Calculated properties

DFT-LDA run on Nb1 S4 Ti1 in P3̄m1, no. 164 finished: V/N = 17 Å3/atom